PBE predicts that Co₃ZrB₂ in #191 (+2% strain applied along the [112̄0] axis) has a lowest zone-center optical phonon frequency (negative if imaginary) of 143.7 cm⁻¹. PBE predicts that C11b NbSi2 in I4/mmm (+0.5% biaxial strain in the (001) plane) has a lowest zone-center optical phonon frequency (negative if imaginary) of 263.0 cm⁻¹. PET-OMat-S (machine-learned potential) predicts that IrCoSi₂ in #4 has a lowest zone-center optical phonon frequency (negative if imaginary) of 86.44 cm⁻¹. rigid-ion Morse (force field) gives cubic calcium titanium oxide in #221 (under an applied pressure of 8 GPa) a lowest zone-center optical phonon frequency (negative if imaginary) of 157.1 cm⁻¹. GFN1-xTB (tight binding) predicts that Ga₂PAs in #115 (with the lattice vectors of In₂PAs) has a lowest zone-center optical phonon frequency (negative if imaginary) of 81.86 cm⁻¹. PBEsol predicts that Al₄GaAs₄P in #160 has a lowest zone-center optical phonon frequency (negative if imaginary) of 50.79 cm⁻¹. MACE-MPA-0 (machine-learned potential) gives Al₂RuB₆ in #166 a lowest zone-center optical phonon frequency (negative if imaginary) of -80.80 cm⁻¹. PET-OMat-S (machine-learned potential) predicts that InScN₂ in #166 ((112̄0) biaxial strain, ε = +1%) has a lowest zone-center optical phonon frequency (negative if imaginary) of 120.5 cm⁻¹. PBEsol gives SrZnH2F2 in Cmmm a lowest zone-center optical phonon frequency (negative if imaginary) of -1030 cm⁻¹. MACE-MPA-0 (machine-learned potential) predicts that NaAu2 in Fd-3m has a lowest zone-center optical phonon frequency (negative if imaginary) of 48.37 cm⁻¹. r2SCAN predicts that alpha-Zr in P63/mmc (-3.6% biaxial strain in the (0001) plane, other dimensions held) has a lowest zone-center optical phonon frequency (negative if imaginary) of 78.83 cm⁻¹. PBEsol predicts that KCuTiN2 in P-4m2 (+1% biaxial strain in the (001) plane) has a lowest zone-center optical phonon frequency (negative if imaginary) of 89.27 cm⁻¹. PBEsol gives LuAP (LuAlO₃) in #194 a lowest zone-center optical phonon frequency (negative if imaginary) of 79.62 cm⁻¹. Stillinger-Weber (force field) gives Hg₂STe in #156 a lowest zone-center optical phonon frequency (negative if imaginary) of 45.11 cm⁻¹. PBEsol gives dhcp elemental silver (+1.5% strain applied along the [11̄00] axis) a lowest zone-center optical phonon frequency (negative if imaginary) of 51.84 cm⁻¹. GFN1-xTB (tight binding) gives tungsten trisulphide (WS₃) in #221 ((111) biaxial strain, ε = -1.2%) a lowest zone-center optical phonon frequency (negative if imaginary) of 99.14 cm⁻¹. MACE-MPA-0 (machine-learned potential) predicts that Al₂LaBO₆ in #155 has a lowest zone-center optical phonon frequency (negative if imaginary) of 52.81 cm⁻¹. PBEsol gives SnZrO₄ in #65 a lowest zone-center optical phonon frequency (negative if imaginary) of 118.2 cm⁻¹. PBE gives GaSc₄YN₆ in #5 a lowest zone-center optical phonon frequency (negative if imaginary) of 58.51 cm⁻¹. PBEsol predicts that TiS in P63/mmc (-1.5% uniaxial strain along [11-20]) has a lowest zone-center optical phonon frequency (negative if imaginary) of 254.8 cm⁻¹. PET-OMAD-S (machine-learned potential) predicts that WGeSi in #107 has a lowest zone-center optical phonon frequency (negative if imaginary) of 183.3 cm⁻¹. optB88-vdW predicts that Mg4PCl5 in P-62m has a lowest zone-center optical phonon frequency (negative if imaginary) of 69.67 cm⁻¹. SevenNet-l3i5 (machine-learned potential) predicts that Ni₂Pd₃PtFe₂ in #25 has a lowest zone-center optical phonon frequency (negative if imaginary) of 76.14 cm⁻¹. PBEsol gives dhcp aluminum in #194 a lowest zone-center optical phonon frequency (negative if imaginary) of 85.50 cm⁻¹. rigid-ion Morse (force field) predicts that Sn₂GeSiO₈ in #47 has a lowest zone-center optical phonon frequency (negative if imaginary) of -215.4 cm⁻¹. r2SCAN predicts that GaScMgC₂ in #115 has a lowest zone-center optical phonon frequency (negative if imaginary) of -97.85 cm⁻¹. PBE predicts that B1 scandium arsenide ((001) biaxial strain, ε = +2%) has a lowest zone-center optical phonon frequency (negative if imaginary) of 204.8 cm⁻¹. PBEsol predicts that ZnCdSeTe in #156 (+0.8% strain applied along the [112̄0] axis) has a lowest zone-center optical phonon frequency (negative if imaginary) of 36.99 cm⁻¹. MACE-MPA-0 (machine-learned potential) predicts that NaLiFe2Sb2 in P4mm has a lowest zone-center optical phonon frequency (negative if imaginary) of 27.73 cm⁻¹. GFN1-xTB (tight binding) gives GaB₃N₂As₂ in #156 a lowest zone-center optical phonon frequency (negative if imaginary) of -104.8 cm⁻¹. PBE predicts that Al₂PAs in #160 ((0001) biaxial strain, ε = +2.4%) has a lowest zone-center optical phonon frequency (negative if imaginary) of 94.27 cm⁻¹. r2SCAN gives magnesium orthotitanate (Mg₂TiO₄) in #227 (with the lattice vectors of Mg₂SiO₄) a lowest zone-center optical phonon frequency (negative if imaginary) of 218.9 cm⁻¹, an ε_∞ (isotropic average) of 3.570, a n_∞ (orientational average) of 1.889 and a refractive index difference n_e − n_o of 0.000. As measured, unstrained Mg2TiO4 (cubic, Fd-3m) has a refractive index of 1.959 (at 589 nm).